Calculated properties

DFT (r2SCAN) predicts that Fe₂H₆Sm [P6/mmm] has a volume of 8.1 Å^3/atom. r2SCAN+U gives MnPdO4 [P2/m] a volume of 9.8 Å^3/atom. r2SCAN+rVV10 predicts that LiO₄Tc [I4̄] has a rigidity modulus of 2 GPa and a modulus of elasticity in tension of 4 GPa. hybrid DFT (HSE06) predicts that KYMnWO6 [P21] has a calculated smallest direct gap of 3.48 eV and a calculated Eg (with SOC) of 3.30 eV.